crystal; space group; system; experiment; theory; E_f [eV per atom]
CoHf₂NbS₆; R-3, no. 148; -; -; r2SCAN; -1.39
chromium mononitride; P-6m2, no. 187; spin polarisation off; CrN (Fm-3m): formation enthalpy -29.8 kcal/mol (298 K); r2SCAN; -0.49
MgZn₄O₅; P3m1, no. 156; -; -; r2SCAN; -1.88
Sr5Ru2O9; I4/mmm; no spin; -; r2SCAN; -2.40
Ti₅V₂MnFe₁₆Si₈; I4/mmm, no. 139; -; -; r2SCAN; -0.43
Cs6Sn2O7; P21/c; -; -; r2SCAN; -1.66
LiGa₂Al₄SnAs₇; R3m, no. 160; -; -; r2SCAN; -0.52
BeGa₂O₄; P2₁/m, no. 11; -; -; r2SCAN; -2.29
ZnWO₃F₂; Pmma, no. 51; spin polarisation off; -; r2SCANh; -2.32
Ba₉O₈; I4/mmm, no. 139; -; -; r2SCAN+rVV10; -2.63
CaNbO3; Pnma; -; -; r2SCAN; -3.06
indium monosulfide; P6₃/mmc, no. 194; -; InS (Pnnm): formation enthalpy -33 kcal/mol (298 K); r2SCAN+rVV10; -0.69